PBE gives rhombohedral PtRh (space group No. 166) (+2.4% [1$\bar{1}$00]/[11$\bar{2}$0] shear strain) a lowest ω$_{opt}$(Γ) (< 0 if imaginary) of 115.3 1/cm.
PET-OMat-S (machine-learned potential) gives tetragonal CdGe$_4$Se$_2$Te$_3$ (space group No. 107) a lowest ω$_{opt}$(Γ) (< 0 if imaginary) of -92.70 1/cm.